Computed values

Ca4UON4 in I4/m | r²SCAN | shear modulus G: 74 GPa | elastic modulus: 182 GPa
TiGe2O6 in Cc | r²SCAN | shear modulus G: 16 GPa | elastic modulus: 37 GPa
Li2V7S8 in P-3m1 | r²SCAN | shear modulus G: 58 GPa | elastic modulus: 143 GPa
Ba2Mg2Bi3 in C2/m | r2SCAN+rVV10 | shear modulus G: 22 GPa | elastic modulus: 54 GPa
PbTi15O32 in P-4m2 | r²SCAN | shear modulus G: 55 GPa | elastic modulus: 150 GPa
Bi2Sb2Te3 in R-3m | r2SCAN+D4 | shear modulus G: 20 GPa | elastic modulus: 50 GPa
KSr2CuO3 in Pmma | r²SCAN | shear modulus G: 39 GPa | elastic modulus: 98 GPa
ZrNbNi6 in Pmm2 | PBEsol | shear modulus G: 79 GPa | elastic modulus: 212 GPa
KNb13O33 in P1 | r²SCAN | shear modulus G: 60 GPa | elastic modulus: 160 GPa
Rb3NbTeS3 in Pnma | r2SCAN+rVV10 | shear modulus G: 7 GPa | elastic modulus: 19 GPa
Hf2Mn4Si5 in Ibam | r²SCAN | shear modulus G: 88 GPa | elastic modulus: 214 GPa
Ta7Sb2O in I4/mmm | r²SCAN | shear modulus G: 32 GPa | elastic modulus: 85 GPa